r2SCAN meta-GGA run on Ag2In3 (P4/mbm), (100) surface, 7.5 Å film finished: mean distance to the nearest neighbour = 2.865 Å, distance between the film's outermost nuclei = 5.688 Å, shortest distance between two atoms = 2.774 Å
BEEF-vdW run on Zr₄RuN₂ (Cmcm), Hf_Zr (next to 2 N and 2 Ru), sublattice concentration 1/16 finished: density of states within about 0.4 eV of the Fermi level = 0.509 states/eV per atom
r2SCAN meta-GGA run on Pd₇Au (Fm3̄m), Co_Pd (next to 2 Au and 10 Pd), 14.3% Co doping finished: largest spin moment on one atom = 2.402 μB
r2SCAN meta-GGA run on LaCu₄AsP₂ (P4/nmm), neutral Cu_La, 32-atom supercell finished: mean outward shift of the defect site's first shell of neighbours = -0.048 Å, largest shift of a host atom = 0.598 Å
DFT (PBEsol) run on Cu₂HfSe₃(110) slab (C2/m), slab thickness = 11.2 Å finished: electron affinity = 4.6 eV
DFT (PBEsol) run on GeSi₁₂C₃ (Cm), B_C (site 1 of 3), sublattice concentration 1/6 finished: density of states within about 0.4 eV of the Fermi level = 0.121 states/eV per atom
r2SCAN+D3(BJ) run on SrGa₂Al(001) slab (Pnma), slab thickness = 11.4 Å finished: work function = 3.5 eV
DFT (PBEsol) run on Hf₃TiS₅Se₃, neutral V_Hf (site 2 of 3) in a sheet, 36-atom supercell finished: height between the outermost atoms = 3.478 Å, mean outward shift of the defect site's first shell of neighbours = 0.183 Å, largest shift of a host atom = 0.927 Å
mBEEF run on PtSnSe(100) slab (Pca2₁), slab thickness = 12.5 Å (remark: doubtful: it includes the strain energy of another functional's geometry) finished: surface energy = 0.9 J/m²
LDA (VWN) run on AgCuAu₂Sn₂(001) slab (Immm), slab thickness = 6.8 Å (remark: doubtful) finished: density of states within about 0.2 eV of the Fermi level = 0.412 states/eV per atom
HISS+SOC run on RuW₃Ni₂Cu₂Al₈ (Fmmm) (remark: doubtful: it includes the strain energy of another functional's geometry) finished: energy of mixing from Ru2NiCuAl4 and W2NiCuAl4 in the Pmmm structure = 74.22 meV/atom
r2SCAN meta-GGA run on Sr₂CoCuP₂(112̄0) slab (P6̄m2), slab thickness = 5.9 Å finished: calculated band gap = 0.3 eV